First-principles data

InBaCsF₆ (Imma, No. 74) was studied in r2SCAN shifted to the HSE06 gap, where its direct optical absorption onset E_onset at 1 μm⁻¹ equals 7.69 eV, its computed absorption onset energy minus bandgap equals 1.03 eV, its direct optical absorption onset E_onset at 10 μm⁻¹ equals 8.15 eV, its coefficient of direct absorption for 589 nm light equals 0.00 per μm and its η_max of an ideal 0.5 μm thick solar cell (direct transitions only) equals 0.0 %.

BaBe2CoF8 (C2/m) was studied in r2SCAN+U shifted to the HSE06 gap, where its direct optical absorption onset E_onset at 1 μm⁻¹ equals 7.50 eV, its computed absorption onset energy minus bandgap equals 2.29 eV, its direct optical absorption onset E_onset at 10 μm⁻¹ equals 9.29 eV, its coefficient of direct absorption for 589 nm light equals 0.00 per μm and its η_max of an ideal 0.5 μm thick solar cell (direct transitions only) equals 0.0 %.

Within r2SCAN+rVV10 shifted to the HSE06 gap, C₁₂H₁₄N₂O (P2₁, No. 4) is found to have a direct optical absorption onset E_onset at 1 μm⁻¹ of 5.27 eV, a computed absorption onset energy minus bandgap of 0.09 eV, a direct optical absorption onset E_onset at 10 μm⁻¹ of 5.46 eV, a coefficient of direct absorption for 589 nm light of 0.00 per μm and a η_max of an ideal 0.5 μm thick solar cell (direct transitions only) of 0.0 %.

Within r2SCAN shifted to the HSE06 gap+SOC, BiN₃O₉ (P2₁/c, No. 14) is found to have a direct optical absorption onset E_onset at 1 μm⁻¹ of 4.79 eV, a computed absorption onset energy minus bandgap of 0.02 eV, a direct optical absorption onset E_onset at 10 μm⁻¹ of 4.90 eV, a coefficient of direct absorption for 589 nm light of 0.00 per μm and a η_max of an ideal 0.5 μm thick solar cell (direct transitions only) of 0.0 %.

Within r2SCAN+rVV10 shifted to the HSE06 gap, C₁₅H₁₅Br₂NO₄ (P1̄, No. 2) is found to have a direct optical absorption onset E_onset at 1 μm⁻¹ of 4.03 eV, a computed absorption onset energy minus bandgap of 0.00 eV, a direct optical absorption onset E_onset at 10 μm⁻¹ of 4.05 eV, a coefficient of direct absorption for 589 nm light of 0.00 per μm and a η_max of an ideal 0.5 μm thick solar cell (direct transitions only) of 0.0 %.

Within r2SCAN shifted to the HSE06 gap, PbLiRbO₃ (P2₁/m, No. 11) is found to have a direct optical absorption onset E_onset at 1 μm⁻¹ of 2.89 eV, a computed absorption onset energy minus bandgap of 0.23 eV, a direct optical absorption onset E_onset at 10 μm⁻¹ of 3.67 eV, a coefficient of direct absorption for 589 nm light of 0.00 per μm and a η_max of an ideal 0.5 μm thick solar cell (direct transitions only) of 5.2 %.

Within r2SCAN shifted to the HSE06 gap, SrKBP₂O₈ (Cc, No. 9) is found to have a direct optical absorption onset E_onset at 1 μm⁻¹ of 7.98 eV, a computed absorption onset energy minus bandgap of 0.73 eV, a direct optical absorption onset E_onset at 10 μm⁻¹ of 8.97 eV, a coefficient of direct absorption for 589 nm light of 0.00 per μm and a η_max of an ideal 0.5 μm thick solar cell (direct transitions only) of 0.0 %.

ScYS₂Br₂ (Pmm2, No. 25) was studied in r2SCAN+rVV10 shifted to the HSE06 gap, where its direct optical absorption onset E_onset at 1 μm⁻¹ equals 3.60 eV, its computed absorption onset energy minus bandgap equals 0.36 eV, its direct optical absorption onset E_onset at 10 μm⁻¹ equals 3.85 eV, its coefficient of direct absorption for 589 nm light equals 0.00 per μm and its η_max of an ideal 0.5 μm thick solar cell (direct transitions only) equals 1.0 %.

Within r2SCAN+rVV10 shifted to the HSE06 gap, C₁₈H₁₆CdN₁₄O₂ (P1̄, No. 2) is found to have a direct optical absorption onset E_onset at 1 μm⁻¹ of 4.34 eV, a computed absorption onset energy minus bandgap of 0.05 eV, a direct optical absorption onset E_onset at 10 μm⁻¹ of 4.34 eV, a coefficient of direct absorption for 589 nm light of 0.00 per μm and a η_max of an ideal 0.5 μm thick solar cell (direct transitions only) of 0.0 %.

Within r2SCAN shifted to the HSE06 gap, FrNaH2 (P4/nmm) is found to have a direct optical absorption onset E_onset at 1 μm⁻¹ of 3.68 eV, a computed absorption onset energy minus bandgap of 0.24 eV, a direct optical absorption onset E_onset at 10 μm⁻¹ of 4.20 eV, a coefficient of direct absorption for 589 nm light of 0.00 per μm and a η_max of an ideal 0.5 μm thick solar cell (direct transitions only) of 0.6 %.

Within r2SCAN+rVV10 shifted to the HSE06 gap, C₁₁H₁₈N₂O₂ (P1̄, No. 2) is found to have a direct optical absorption onset E_onset at 1 μm⁻¹ of 5.95 eV, a computed absorption onset energy minus bandgap of 0.05 eV, a direct optical absorption onset E_onset at 10 μm⁻¹ of 6.04 eV, a coefficient of direct absorption for 589 nm light of 0.00 per μm and a η_max of an ideal 0.5 μm thick solar cell (direct transitions only) of 0.0 %.

Within r2SCAN+rVV10 shifted to the HSE06 gap, Cs5TlBr6 (C2/m) is found to have a direct optical absorption onset E_onset at 1 μm⁻¹ of 5.23 eV, a computed absorption onset energy minus bandgap of 0.01 eV, a direct optical absorption onset E_onset at 10 μm⁻¹ of 5.32 eV, a coefficient of direct absorption for 589 nm light of 0.00 per μm and a η_max of an ideal 0.5 μm thick solar cell (direct transitions only) of 0.0 %.